Simulation summary

[DFT (PBEsol)] orthorhombic Mg2Pb3S4Se [Imm2, #44]: longest S–X distance (X = first-shell neighbor) = 2.903 Å
[DFT (PBE)] rhombohedral Mg4HgO5 [R-3m, #166]: theoretical density = 5.896 g cm⁻³, average nearest-neighbor distance ⟨dNN⟩ = 2.165 Å, lattice parameter along the a axis = 3.079 Å, lattice parameter c = 38.89 Å, average nearest-neighbor distance at the 6-coordinate Hg site = 2.451 Å